Computed values

Compound; System; Method; net spin within the atom's Voronoi cell [electrons]
baddeleyite-type hafnium oxide; zirconium-silicon pair (Zr_Hf–Si_Hf), charge +1, spin 1/2, about C1 symmetry, nucleus: Hf with 7 O at 2.02 to 2.39 Å, 2.07 Å from the atom with the most spin; r2SCAN on HSE06 geometries; -0.013